{"formula": "Cs4PuF7", "sg": "#12", "xc": "r2SCAN+U", "minimum plutonium–fluorine bond distance d_min [Å]": 2.25, "minimum cesium–fluorine bond distance d_min [Å]": 2.74}
{"formula": "Cs2AgAuCl6", "sg": "#225", "xc": "r2SCAN+rVV10", "minimum gold–chlorine bond distance d_min [Å]": 2.53, "minimum silver–chlorine bond distance d_min [Å]": 2.58, "minimum cesium–chlorine bond distance d_min [Å]": 3.61}
{"formula": "Sr2Cu3InGe4", "sg": "#115", "xc": "DFT (r2SCAN)", "minimum copper–germanium bond distance d_min [Å]": 2.46, "minimum indium–germanium bond distance d_min [Å]": 2.69, "minimum strontium–germanium bond distance d_min [Å]": 3.26}
{"formula": "Ba2Ni(BO3)2", "sg": "#166", "xc": "r2SCAN+U", "minimum boron–oxygen bond distance d_min [Å]": 1.39, "minimum nickel–oxygen bond distance d_min [Å]": 2.12, "minimum barium–oxygen bond distance d_min [Å]": 2.73}